Computed values

SnAl<sub>2</sub>Co<sub>8</sub>Mn<sub>4</sub>Si (#12) / hybrid DFT (HSE06) (remark: doubtful) / formation energy referenced to the R-3m phases of Mn<sub>2</sub>Co<sub>4</sub>AlSn and Mn<sub>2</sub>Co<sub>4</sub>AlSi: 3.037 meV/atom